Simulation summary

α-cristobalite SiO2(101) with 4.9 single silanols per nm², etch step (*O)2SnF2 + HF(g) + H2O(g) → (*O)SnF3···*OH + H2O(g) (HF adding across the Sn-O back bond, with H2O as the proton's relay; once the site has reacted with 1 HF; Sn in place of the reacting Si atom; the site also has a dative bond to *OH), 1.63 nm² cell; r²SCAN+rVV10 (remark: not checked against measurements); co-adsorption energy of both molecules before reaction (negative if bound) -1.91 eV